DFT results

1. Tb2Fe3Si5 in P4/mnc: DFT-r2SCAN bulk modulus 140 GPa
2. Sr2Sn3O8 in P63mc: DFT-r2SCAN bulk modulus 107 GPa
3. ScFe2CP in Cmcm: DFT-r2SCAN bulk modulus 146 GPa
4. Ba2CuZn2 in C2/m: DFT-r2SCAN bulk modulus 26 GPa
5. NbNi6Zn in P4/mmm: DFT-r2SCAN bulk modulus 212 GPa
6. LaCoHf2N4 in Cmcm: DFT-r2SCAN bulk modulus 208 GPa
7. CaZnSn2 in P4/mmm: DFT-r2SCAN bulk modulus 50 GPa
8. ZrRu3B in Pm-3m: DFT-r2SCAN bulk modulus 252 GPa